Simulation summary

| Crystal | Space group | System | Functional | Remark | Density of electronic states g(E) within roughly 0.2 eV on either side of the Fermi level [states/eV per atom] |
|---|---|---|---|---|---|
| Au8Zn2Sn | C2/m | (100) surface, 14.1 Å film | r²SCAN | - | 0.278 |
| V4W3 (001) | I4/mmm, No. 139 | thickness t = 10.6 Å | v2-sregTM | - | 1.270 |
| SrNiGe2 (11-20) | R-3m, No. 166 | thickness t = 4.0 Å | BEEF-vdW | - | 0.755 |
| Ni3GeSi | P-6m2 | (11-20) surface, 7.6 Å film | r²SCAN | - | 0.501 |
| SrAg3Ga | I4mm | (100) surface, 9.4 Å film | r2SCAN+SOC | doubtful | 0.362 |
| AgNiS2 (11-20) | P63/mmc, No. 194 | thickness t = 8.3 Å | GGA-PBEsol | - | 0.531 |
| ScIrGa (100) | Pnma, No. 62 | thickness t = 12.6 Å | HISS | - | 0.486 |
| TiVS3 | P21/m | (010) surface, 9.7 Å film | GGA-PBEsol | - | 0.622 |